[PBEsol] VBO4 in I-4: ε_s = 7.4
[r2SCAN] Hf3ZrO8 in P-42m: ε_s = 94.2
[r2SCANh] CaMg2P2 in P-3m1: ε_s = 13.0
[r2SCANh] CdGaAlSiAs4 in Pc: ε_s = 11.7
[r2SCAN] BaLa4Ti4O15 in P-3: ε_s = 66.8 [experiment: BaLa4Ti4O15 (P-3c1): static permittivity = 44.4 (ceramic, microwave frequency, 98.4% dense)]
[r2SCAN] Ca4Ta2O9 in P-3c1: ε_s = 12.5 [experiment: Ca4Ta2O9 (phase not stated): static permittivity = 22 (ceramic, at microwave frequency)]
[r2SCAN+U] V2Mo3O14 in P2/c: ε_s = 111.5
[r2SCANh] HgAsP in Pna21: ε_s = 15.4
[r2SCANh] ZnTiMoO6 in R3: ε_s = 21.0
[r2SCANh] Ag7HgZrNb7O24 in R3: ε_s = 40.6
[r2SCAN] NaMg2AlSe4 in Pmn21: ε_s = 6.6
[r2SCAN] Y2Hf3O9 in P-1: ε_s = 22.9
[r2SCAN] SmY2Ta3O12 in C2/c: ε_s = 18.9
[HSEsol] zinc-blende GeSi in F-43m: ε_s = 12.4
[r2SCAN+U] TiWO5 in P4/n: ε_s = 20.3
[r2SCAN] MgGa6Al5Nb3O24 in Cm: ε_s = 28.1
[r2SCAN+rVV10] Zn3Ru8Te19 in Pmn21: ε_s = 20.7
[r2SCAN] HfTiO4 in P212121: ε_s = 54.1 [experiment: HfTiO4 (phase not stated): static permittivity = 34.6 (ceramic, furnace-cooled (low) form)]
[HSEsol] MgCdTe2 in P-4m2: ε_s = 8.5
[r2SCAN, with HSE06's ε∞] Ca2Ru2O7 in Ima2: ε_s = 36.6
[r2SCAN] BaRe2O8 in Fddd: ε_s = 7.7
[r2SCAN0] Cs4Al2O4(O2) in C2/m: ε_s = 7.4
[r2SCAN+U, with HSE06's ε∞] orthorhombic CaVO3 in Pnma: ε_s = 57.9
[r2SCAN] Lu4Zr3O12 in P-1: ε_s = 20.3
[HSEsol] LuMgHgAuS4 in P2/m: ε_s = 9.4
[r2SCAN] Rb3KBa4Ti4Nb4O24 in Cm: ε_s = 30.9
[r2SCAN+D4] Te3SeO8 in P-1: ε_s = 17.6
[r2SCAN] Al6O3(PO4)4 in C2: ε_s = 4.7
[r2SCAN+U, with HSE06's ε∞] AlMo(BO3)2 in R-3: ε_s = 7.7
[r2SCANh] Zn3Ti4Mo3O20 in P2/c: ε_s = 36.7
[r2SCAN+U, with HSE06's ε∞] Fe2TiO5 in Cc: ε_s = 24.8
[r2SCAN] LiHoMgWN4 in Pc: ε_s = 11.4